First-principles data

crystal  system  functional  CQ(⁶⁹Ga) [MHz]  electric field gradient asymmetry parameter  site spin magnetisation (Voronoi-cell integration) [electrons]  integrated s spin density inside the atomic PAW sphere [electrons]  p-orbital spin population in the atom's PAW sphere [electrons]  d-projected spin magnetization within the atom's PAW sphere [electrons]
gallium nitride (GaN)  Sc substitutional on Ga neighboring a Zn substitutional on Ga, charge 0, spin 1/2, about Cs symmetry, nucleus: Ga with 4 N at 1.91 to 1.95 Å, 3.82 Å from the atom with the most spin, mean of 2 alike  DFT-HSE06  -6.57  0.15  -0.002  -0.001  -0.002  0.002